Relaxed structures from a DFT study of the 180° domain wall on (010) in polar orthorhombic (Pca21) Hf0.889Y0.056Nb0.056O2

They can include metastable forms and reference structures, such as a clean host or a free molecule. Learned potentials proposed many of the starting structures, and made any amorphous part.

The alloy with the wall at one place (Hf64Nb4O144Y4), relaxed in r2SCAN+rVV10:
216
Lattice="5.0539 5.2396 0 -5.0539 5.2396 0 0.2835 -0.4032 45.5183" pbc="T T T"
O -1.312 6.911 0.041
O 1.366 3.631 0.22
O 1.299 8.894 0.22
Hf -2.48 5.224 1.189
Hf 2.585 5.221 1.203
Hf 0.148 2.358 1.322
Hf 0.195 7.548 1.327
O 4.35 5.783 2.032
O -0.658 5.707 2.171
O 1.84 6.868 2.331
O -3.287 6.846 2.353
O -3.115 4.216 2.806
O -0.832 8.411 2.767
O 1.81 4.295 2.853
O -0.668 3.149 2.955
Y 0.1 10.218 3.849
Hf 2.595 2.634 3.943
Hf 0.076 4.943 3.897
Hf -2.45 2.622 3.965
O 1.365 6.275 4.917
O -1.143 6.492 4.864
O -1.162 1.347 4.99
O -3.589 6.271 5.049
O 1.302 3.67 5.254
O -1.209 3.963 5.313
O 1.397 8.908 5.342
O -1.226 9.047 5.324
Hf 0.129 2.306 6.325
Nb -2.43 5.246 6.289
Hf 2.639 5.25 6.279
Hf 0.079 7.55 6.266
O -0.69 5.76 7.231
O 4.437 5.78 7.29
O -3.083 6.977 7.28
O 1.878 6.992 7.285
O 1.884 4.342 7.92
O -3.094 4.42 7.854
O -0.611 3.151 7.972
O -0.59 8.404 7.968
Hf -2.415 2.574 8.973
Hf 2.647 2.639 8.987
Hf 0.097 4.919 8.967
Hf 0.088 10.169 8.987
O -3.669 6.285 9.918
O 1.386 6.264 9.881
O -1.137 6.497 9.924
O -1.147 1.245 9.964
O 1.361 8.894 10.219
O 1.365 3.685 10.314
O -1.167 3.884 10.3
O 3.889 3.901 10.307
Hf 0.117 2.321 11.332
Hf -2.423 5.241 11.326
Hf 2.611 5.247 11.343
Hf 0.092 7.55 11.312
O 1.759 6.91 12.244
O 1.866 1.756 12.309
O -0.733 5.876 12.392
O 4.303 5.935 12.461
O -0.479 3.301 12.918
O -3.237 4.384 12.881
O -0.636 8.457 12.931
O 1.972 4.409 13.028
Y -2.27 2.443 13.969
Hf 0.194 4.996 14.006
Hf -2.331 7.764 13.988
Hf 0.176 10.187 14.021
O 1.409 3.507 15.226
O 3.909 3.907 15.215
O -3.616 6.222 15.159
O -1.122 6.52 15.189
O 1.364 8.799 15.231
O -1.075 3.988 15.261
O 1.363 6.182 15.331
O -1.07 1.145 15.39
Hf 0.073 2.524 16.431
Hf -2.481 4.945 16.394
Hf 2.615 4.933 16.432
Hf 0.086 7.744 16.407
O -1.673 3.124 17.459
O -4.184 4.313 17.49
O 0.882 4.291 17.504
O -1.642 8.374 17.492
O 0.898 1.65 18.069
O -1.63 5.773 18.062
O 3.388 5.751 18.133
O 0.879 6.916 18.095
Hf 0.099 -0.065 19.101
Hf 0.11 5.184 19.08
Hf -2.418 7.492 19.089
Hf 2.642 7.503 19.081
O 1.379 3.601 20.119
O -1.154 3.835 20.107
O 1.378 8.846 20.119
O 3.899 3.827 20.178
O -1.18 1.223 20.489
O -3.71 6.224 20.477
O 1.35 6.24 20.482
O -1.187 6.451 20.504
Hf 0.104 2.575 21.444
Hf -2.433 4.863 21.439
Hf 2.61 4.901 21.439
Hf 0.125 7.797 21.433
O 0.787 4.354 22.425
O -1.704 3.129 22.467
O 3.289 3.066 22.544
O 0.794 9.56 22.451
O 0.896 1.722 23.149
O 3.38 5.728 23.126
O 0.822 6.945 23.132
O -1.762 5.75 23.183
Hf 0.13 -0.042 24.132
Hf 0.114 5.188 24.118
Nb -2.385 7.479 24.134
Hf 2.64 7.472 24.136
O 1.429 3.56 24.986
O -1.126 3.816 25.111
O 3.898 3.781 25.06
O 1.385 8.861 25.101
O -1.173 6.486 25.445
O -1.142 1.181 25.488
O 1.376 6.217 25.466
O -3.648 6.266 25.479
Hf 0.131 2.572 26.473
Hf -2.424 4.846 26.48
Hf 2.668 4.846 26.476
Hf 0.13 7.824 26.494
O 0.883 4.297 27.292
O -4.269 4.382 27.41
O -1.665 3.138 27.486
O 3.381 3.114 27.479
O -1.834 5.77 28.134
O 0.892 7.021 28.128
O 0.762 1.748 28.209
O 3.33 5.712 28.181
Y 0.108 5.142 29.127
Hf 0.11 -0.051 29.172
Hf -2.421 7.466 29.184
Hf 2.663 7.472 29.181
O 1.363 8.885 30.11
O 1.41 3.559 30.222
O -1.203 3.723 30.218
O 3.9 3.797 30.189
O 1.364 0.977 30.533
O -1.131 1.147 30.544
O 1.428 6.321 30.603
O -1.199 6.437 30.6
Hf 0.111 2.551 31.522
Hf -2.425 4.841 31.505
Hf 2.615 4.872 31.505
Hf 0.135 7.788 31.477
O 0.779 4.348 32.487
O 0.799 9.549 32.49
O 3.271 3.043 32.595
O -1.693 3.114 32.563
O 0.9 1.698 33.218
O 3.36 5.696 33.2
O 0.795 6.949 33.196
O -1.769 5.732 33.267
Hf 0.134 -0.059 34.192
Hf 0.099 5.185 34.178
Nb -2.375 7.467 34.211
Hf 2.626 7.462 34.201
O 1.399 3.513 35.093
O 3.959 3.672 35.069
O -1.119 3.819 35.212
O 1.411 8.877 35.186
O -1.1 1.212 35.492
O 1.308 6.263 35.512
O 1.406 0.982 35.572
O -1.198 6.44 35.554
Hf 0.129 2.533 36.537
Hf 0.154 7.786 36.537
Hf -2.391 4.824 36.559
Y 2.665 4.86 36.566
O -1.733 3.024 37.521
O 0.72 4.247 37.542
O -4.208 4.288 37.558
O -1.598 8.244 37.589
O 0.894 6.882 38.236
O 0.882 1.672 38.255
O -1.69 5.648 38.283
O 3.442 5.714 38.391
Hf 0.164 -0.062 39.248
Hf 2.691 2.201 39.221
Hf 0.157 5.155 39.216
Hf 2.689 7.434 39.251
O 1.441 3.593 40.233
O -1.086 3.769 40.233
O 3.98 3.771 40.245
O 1.433 8.819 40.323
O 1.416 6.191 40.62
O -1.097 6.395 40.603
O 1.42 0.96 40.656
O -1.096 1.182 40.679
Hf 2.718 4.825 41.543
Hf 0.185 2.539 41.602
Hf -2.325 4.834 41.557
Hf 0.156 7.732 41.6
O 3.461 3.127 42.607
O -1.567 3.169 42.657
O 1.009 4.25 42.663
O -4.095 4.294 42.768
O -1.596 5.779 43.197
O 3.523 5.762 43.207
O 0.887 1.703 43.307
O 0.93 6.945 43.278
Nb 0.054 -0.076 44.19
Hf 0.076 5.124 44.199
Hf 2.704 2.232 44.277
Hf 2.701 7.504 44.321
O 4.048 3.89 45.153
O -1.027 3.809 45.312
O -3.557 5.813 45.401
O 1.567 5.829 45.434
O -0.99 1.275 45.483

The alloy with the wall at one place (Hf64Nb4O144Y4), relaxed in r2SCAN+rVV10:
216
Lattice="5.0539 5.2396 0 -5.0539 5.2396 0 0.2835 -0.4032 45.5183" pbc="T T T"
O -1.352 6.891 0.052
O 1.323 3.61 0.232
O 1.257 8.873 0.232
Hf -2.521 5.202 1.2
Hf 2.544 5.199 1.214
Hf 0.109 2.335 1.334
Hf 0.155 7.526 1.339
O 4.311 5.757 2.041
O -0.697 5.682 2.18
O 1.801 6.845 2.341
O -3.326 6.823 2.362
O -3.156 4.193 2.817
O -0.872 8.386 2.778
O 1.77 4.271 2.864
O -0.709 3.125 2.966
Hf 0.035 4.918 3.908
Y 0.057 10.193 3.861
Hf -2.492 2.601 3.977
Hf 2.554 2.611 3.954
O 1.324 6.253 4.926
O -1.185 6.466 4.873
O -1.204 1.322 4.995
O -3.629 6.25 5.055
O 1.261 3.648 5.266
O -1.251 3.937 5.323
O -1.267 9.019 5.336
O 1.356 8.888 5.356
Hf 0.087 2.279 6.333
Nb -2.47 5.225 6.298
Hf 2.6 5.227 6.288
Hf 0.04 7.523 6.275
O -0.723 5.73 7.233
O 4.414 5.744 7.281
O -3.114 6.957 7.281
O 1.85 6.974 7.285
O 1.848 4.323 7.934
O -3.129 4.401 7.872
O -0.654 3.122 7.984
O -0.625 8.373 7.985
Hf -2.471 2.56 8.984
Hf 2.599 2.618 8.999
Hf 0.045 4.882 8.979
Hf 0.037 10.137 8.997
O -3.722 6.278 9.911
O 1.323 6.257 9.865
O -1.191 6.45 9.909
O 3.853 6.441 9.924
O 1.315 8.902 10.245
O 1.316 3.681 10.323
O -1.211 3.825 10.332
O 3.844 3.841 10.331
Hf 0.081 2.269 11.325
Hf -2.457 5.237 11.318
Hf 2.576 5.241 11.324
Hf 0.063 7.499 11.312
O 1.854 6.983 12.144
O -3.11 7.042 12.237
O -0.637 5.756 12.293
O 4.392 5.794 12.316
O -0.464 3.173 13.001
O -3.222 4.44 12.954
O -0.605 8.373 13.016
O 1.966 4.42 13.059
Y -2.434 2.575 13.982
Hf 2.605 2.611 13.998
Hf 0.09 4.891 14.024
Hf 0.073 10.125 14.023
O -3.686 6.312 14.954
O -1.184 6.452 14.975
O -1.126 1.133 15.056
O 1.313 6.23 15.061
O 1.367 3.646 15.388
O 3.861 3.791 15.385
O -1.129 3.86 15.429
O 1.305 8.989 15.46
Hf 0.096 2.261 16.338
Hf -2.44 5.225 16.325
Hf 2.63 5.208 16.345
Hf 0.094 7.508 16.334
O 1.902 1.725 17.37
O -0.623 5.778 17.373
O 4.438 5.759 17.401
O 1.924 6.983 17.351
O -0.571 3.127 18.067
O -3.081 4.379 18.088
O 1.943 4.358 18.069
O -0.578 8.375 18.067
Hf -2.393 2.595 19.002
Hf 2.664 2.598 19.018
Hf 0.125 4.891 19.004
Hf 0.151 10.13 19.028
O -1.141 1.239 20.048
O 1.38 6.255 20.034
O -1.147 6.469 20.04
O -3.664 6.249 20.116
O 1.418 3.616 20.419
O -1.114 3.857 20.405
O 3.947 3.862 20.41
O 1.42 8.845 20.409
Hf 0.101 2.295 21.365
Hf -2.392 5.163 21.383
Hf 2.659 5.213 21.358
Hf 0.12 7.509 21.353
O -0.67 5.809 22.423
O 4.39 5.826 22.456
O 1.826 6.9 22.453
O 1.874 1.702 22.568
O -0.64 3.171 23.006
O -3.179 4.335 23.03
O 1.953 4.319 23.016
O -0.693 8.394 23.027
Hf -2.351 2.525 24.05
Nb 2.757 2.554 24.015
Hf 0.21 4.936 24.005
Hf 0.181 10.228 24.085
O 1.414 3.402 25.148
O -1.201 6.633 25.138
O 1.342 6.152 25.231
O -1.172 1.315 25.257
O -1.138 4.017 25.268
O 3.87 4.007 25.258
O -3.712 6.157 25.338
O 1.34 8.698 25.266
Hf 0.061 2.509 26.499
Hf -2.53 4.899 26.512
Hf 2.553 4.991 26.503
Hf -0.007 7.761 26.53
O 0.91 4.227 27.36
O 0.836 9.532 27.524
O -1.614 3.215 27.581
O 3.407 3.23 27.577
O -1.663 5.942 27.957
O 1.022 6.892 27.989
O 0.86 1.658 28.146
O 3.453 5.829 28.095
Y 0.056 5.116 29.11
Hf 0.073 -0.077 29.186
Hf 2.604 2.257 29.17
Hf 2.637 7.491 29.179
O 1.307 8.839 30.139
O 1.358 3.535 30.235
O 3.848 3.824 30.232
O -1.255 3.749 30.254
O 1.319 0.949 30.528
O -1.183 1.166 30.536
O 1.37 6.295 30.579
O -1.253 6.447 30.569
Hf 0.064 2.539 31.537
Hf -2.48 4.838 31.529
Hf 2.553 4.877 31.52
Hf 0.082 7.767 31.492
O 0.741 4.332 32.507
O 0.76 9.528 32.512
O 3.23 3.03 32.614
O -1.729 3.106 32.586
O 0.867 1.679 33.223
O 3.328 5.69 33.204
O 0.77 6.926 33.196
O -1.795 5.726 33.27
Hf 0.091 -0.074 34.206
Nb 2.636 2.219 34.224
Hf 0.057 5.17 34.194
Hf 2.585 7.451 34.214
O 1.355 3.498 35.108
O 3.916 3.663 35.085
O -1.161 3.809 35.229
O 1.368 8.861 35.2
O -1.143 1.2 35.503
O 1.265 6.248 35.523
O 1.364 0.967 35.582
O -1.24 6.429 35.563
Hf 0.086 2.517 36.553
Hf -2.435 4.81 36.573
Y 2.621 4.848 36.581
Hf 0.111 7.772 36.551
O -1.775 3.009 37.535
O 3.413 2.99 37.601
O 0.679 4.232 37.556
O 0.804 9.513 37.571
O 0.854 6.866 38.247
O 0.842 1.656 38.266
O -1.73 5.634 38.294
O 3.402 5.7 38.403
Hf 2.65 2.186 39.235
Hf 0.116 5.14 39.23
Hf 0.123 -0.078 39.262
Hf 2.648 7.418 39.264
O 1.399 3.577 40.245
O -1.127 3.753 40.244
O 3.938 3.755 40.257
O 1.39 8.803 40.334
O 1.375 6.175 40.632
O -1.137 6.379 40.615
O 1.38 0.944 40.667
O -1.137 1.165 40.691
Hf 0.143 2.522 41.614
Hf -2.367 4.817 41.569
Hf 2.676 4.808 41.556
Hf 0.115 7.715 41.613
O 3.418 3.108 42.617
O -1.611 3.15 42.667
O 0.967 4.233 42.674
O -4.138 4.276 42.778
O 3.482 5.744 43.218
O -1.637 5.76 43.208
O 0.846 1.685 43.318
O 0.888 6.926 43.289
Nb 0.012 -0.095 44.202
Hf 0.034 5.105 44.211
Hf 2.663 2.213 44.289
Hf 2.66 7.485 44.333
O 4.005 3.87 45.161
O -1.07 3.789 45.32
O -3.596 5.792 45.41
O 1.528 5.808 45.444
O -1.03 1.255 45.494

The alloy with the wall at one place (Hf64Nb4O144Y4), relaxed in r2SCAN+rVV10:
216
Lattice="5.0539 5.2396 0 -5.0539 5.2396 0 0.2835 -0.4032 45.5183" pbc="T T T"
O -1.337 6.901 0.052
O 1.341 3.611 0.237
O 1.275 8.874 0.237
Hf -2.508 5.201 1.199
Hf 2.556 5.199 1.213
Hf 0.126 2.332 1.336
Hf 0.171 7.525 1.34
O 4.328 5.751 2.036
O -0.681 5.676 2.177
O 1.816 6.842 2.341
O -3.311 6.819 2.362
O -3.141 4.192 2.82
O -0.858 8.377 2.784
O 1.784 4.269 2.867
O -0.697 3.118 2.968
Hf 0.043 4.912 3.907
Y 0.065 10.187 3.86
Hf -2.483 2.597 3.979
Hf 2.563 2.606 3.956
O 1.329 6.248 4.926
O -1.179 6.457 4.874
O -1.198 1.313 4.996
O -3.624 6.243 5.056
O 1.267 3.641 5.268
O -1.244 3.929 5.325
O -1.26 9.011 5.338
O 1.362 8.881 5.358
Hf 0.091 2.27 6.334
Nb -2.468 5.215 6.3
Hf 2.603 5.218 6.29
Hf 0.044 7.514 6.276
O -0.72 5.72 7.235
O 4.416 5.734 7.283
O -3.112 6.947 7.284
O 1.852 6.964 7.287
O 1.848 4.313 7.936
O -3.128 4.391 7.875
O -0.654 3.11 7.987
O -0.625 8.361 7.988
Hf -2.473 2.549 8.986
Hf 2.597 2.606 9.002
Hf 0.042 4.87 8.98
Hf 0.034 10.125 8.999
O 1.319 6.245 9.867
O -3.727 6.265 9.914
O -1.196 6.436 9.913
O 3.848 6.428 9.927
O 1.312 8.889 10.248
O 1.311 3.667 10.326
O -1.215 3.812 10.335
O 3.841 3.828 10.335
Hf 0.075 2.255 11.327
Hf -2.463 5.222 11.321
Hf 2.57 5.226 11.328
Hf 0.057 7.485 11.314
O 1.846 6.968 12.148
O -3.118 7.025 12.241
O -0.644 5.74 12.296
O 4.385 5.778 12.319
O -0.475 3.155 13.006
O -3.232 4.425 12.959
O -0.615 8.355 13.02
O 1.956 4.404 13.063
Y -2.446 2.558 13.986
Hf 2.592 2.594 14.002
Hf 0.077 4.872 14.027
Hf 0.06 10.107 14.025
O -3.701 6.294 14.958
O -1.199 6.431 14.978
O 1.299 6.212 15.064
O 3.912 6.352 15.06
O 1.352 3.628 15.394
O -1.143 3.839 15.437
O 3.847 3.77 15.391
O 1.29 8.97 15.465
Hf 0.08 2.24 16.342
Hf -2.457 5.206 16.33
Hf 2.613 5.188 16.349
Hf 0.077 7.487 16.336
O 1.896 1.711 17.366
O 4.429 5.732 17.399
O -0.633 5.75 17.373
O 1.912 6.965 17.35
O -0.587 3.098 18.081
O 1.923 4.34 18.083
O -3.101 4.359 18.097
O -0.599 8.347 18.074
Hf -2.425 2.575 19.01
Hf 2.634 2.582 19.026
Hf 0.097 4.867 19.012
Hf 0.117 10.097 19.033
O -1.177 1.194 20.037
O 1.356 6.242 20.026
O -1.174 6.435 20.032
O -3.691 6.245 20.088
O 1.386 3.617 20.448
O -1.15 3.81 20.416
O 3.91 3.817 20.421
O 1.385 8.842 20.421
Hf 0.077 2.253 21.352
Hf -2.411 5.158 21.363
Hf 2.634 5.195 21.362
Hf 0.098 7.475 21.364
O -0.591 5.705 22.35
O 4.462 5.735 22.377
O 1.894 6.916 22.405
O 1.963 1.742 22.472
O -0.611 3.111 23.049
O -3.17 4.321 23.044
O 1.984 4.307 23.108
O -0.686 8.33 23.074
Hf 0.116 4.87 24.032
Hf -2.415 2.575 24.055
Nb 2.614 2.559 24.055
Hf 0.086 10.091 24.054
O -1.202 6.513 24.928
O -1.169 1.202 25.04
O -3.68 6.238 25.003
O 1.337 6.211 25.087
O 1.395 3.526 25.345
O 3.875 3.805 25.414
O -1.149 3.868 25.371
O 1.361 8.825 25.393
Hf 0.08 2.239 26.422
Hf -2.472 5.172 26.408
Hf 2.628 5.177 26.424
Hf 0.076 7.495 26.432
O -0.796 5.838 27.311
O 4.366 5.738 27.416
O 1.765 1.608 27.486
O 1.752 6.796 27.556
O -0.729 3.11 27.976
O 2.006 4.175 27.99
O -3.198 4.273 28.021
O -0.585 8.32 28.135
Y 0.208 5.026 29.039
Hf -2.364 2.537 29.103
Hf 2.687 2.48 29.099
Hf 5.201 4.949 29.102
O -1.115 1.256 30.231
O 1.41 3.48 30.34
O -1.196 3.918 30.326
O -3.677 6.185 30.279
O 1.355 8.801 30.291
O 3.892 3.963 30.37
O 1.425 6.329 30.448
O -1.199 6.528 30.431
Hf 0.025 2.515 31.503
Hf -2.481 4.963 31.505
Hf 2.524 4.972 31.519
Hf 0.086 7.756 31.503
O -4.225 4.313 32.545
O 0.797 4.339 32.524
O 3.306 3.072 32.648
O -1.676 3.155 32.579
O 0.971 1.679 33.138
O 3.46 5.788 33.101
O 0.883 6.906 33.141
O -1.695 5.786 33.224
Hf 0.131 -0.05 34.19
Nb 2.672 2.263 34.209
Hf 0.09 5.183 34.181
Hf 2.626 7.505 34.191
O 1.378 3.51 35.104
O 3.947 3.719 35.092
O -1.133 3.849 35.23
O 1.401 8.876 35.202
O -1.123 1.239 35.472
O 1.291 6.272 35.5
O -1.217 6.47 35.546
O 1.385 0.985 35.561
Hf 0.109 2.538 36.548
Hf 0.139 7.796 36.542
Hf -2.412 4.841 36.567
Y 2.644 4.882 36.574
O -1.745 3.036 37.531
O 3.444 3.02 37.6
O 0.71 4.249 37.553
O -4.215 4.293 37.572
O 0.886 6.883 38.234
O 0.875 1.673 38.254
O -1.697 5.662 38.284
O 3.437 5.729 38.391
Hf 2.676 2.21 39.226
Hf 0.14 5.16 39.222
Hf 0.149 -0.058 39.257
Hf 2.673 7.442 39.256
O 1.421 3.595 40.24
O -1.104 3.774 40.239
O 3.961 3.777 40.253
O 1.413 8.821 40.331
O 1.397 6.194 40.625
O -1.116 6.399 40.609
O 1.401 0.964 40.662
O -1.116 1.185 40.685
Hf 2.696 4.827 41.55
Hf 0.164 2.54 41.61
Hf -2.346 4.835 41.563
Hf 0.135 7.733 41.61
O 3.437 3.125 42.613
O -1.592 3.168 42.663
O 0.986 4.25 42.669
O -4.118 4.294 42.774
O -1.62 5.779 43.202
O 3.498 5.762 43.215
O 0.862 1.702 43.317
O 0.905 6.943 43.287
Nb 0.027 -0.082 44.197
Hf 0.048 5.119 44.205
Hf 2.682 2.226 44.285
Hf 2.679 7.498 44.329
O 4.019 3.881 45.153
O -1.058 3.802 45.309
O -3.581 5.795 45.406
O 1.543 5.812 45.441
O -1.015 1.266 45.494
